Simulation summary

HSE06 run on 4H-SiC in P63mc, interstitial Al (remark: further charges may be stable) finished: (+1/0) CTL below the CBM = 0.05 eV
HSE06 run on Dy₂O₃ (dysprosium oxide) in Ia3̄, W interstitial defect (Wᵢ) (remark: further charges may be stable; 4f levels left out) finished: (+3/+2) CTL below the CBM = 2.32 eV, (+2/+1) CTL above the VBM = 3.38 eV, (+2/+1) CTL below the CBM = 2.10 eV, (+1/0) CTL above the VBM = 4.26 eV, (+1/0) CTL below the CBM = 1.22 eV
r²SCAN+rVV10 with HSE06 band edges run on ordered Hg₀.₂₅Cd₀.₇₅Te in P4̄3m, substitutional La impurity at the Hg site (LaHg) finished: (+1/0) CTL below the CBM = 0.01 eV
HSE06 run on zinc-blende GaAs in F-43m, interstitial Ag finished: (+1/0) CTL below the CBM = 0.00 eV